DFT results

Crystal & Space group & System & expt. & Functional & Work function [eV] \\
\hline
HfNbCN & No. 187 & (11-20) surface, 3.7 Å film & - & DFT-PBE & 2.83 \\
alpha-Al & - & (1 1 0) surface, 7.1 Å film & work function 4.28 eV (fcc, (110) face) & DFT-r2SCAN & 4.02 \\
Fe4Ni & - & (001) film, about 7 Å thick, with Ru for the outermost Fe & - & DFT-PBEsol & 4.66 \\
TaRuNiAl & No. 99 & (1 1 0) surface, 6.3 Å film & - & DFT-PBEsol & 4.57 \\
FeB-type TiB & - & (0 0 1) surface, 4.5 Å film & - & revPBE & 3.28 \\
WMoGe2Si2 & No. 99 & (1 1 0) surface, 7.0 Å film & - & DFT-PBE & 4.31 \\
GaAl3 & - & thin film exposing the (100) face, about 13 Å thick ({211} on the underlying cubic axes), with In for the outermost Ga & - & DFT-PBEsol & 4.03 \\
TiNb2N3 & No. 63 & (0 1 0) surface, 22.9 Å film & - & DFT-r2SCAN & 3.71 \\
NiAs-type CrSb & No. 194 & (10-10) surface, 6.8 Å film & - & DFT-PBEsol & 4.84 \\
CoNi2Si6 & No. 71 & (1 0 0) surface, 3.8 Å film & - & DFT-r2SCAN & 4.71 \\
V & - & thin film exposing the (110) face, about 11 Å thick, with W for the outermost V & - & DFT-PBEsol & 5.23 \\
TaWC & P3m1 & (11-20) surface, 6.1 Å film & - & r2SCAN+rVV10 & 4.07 \\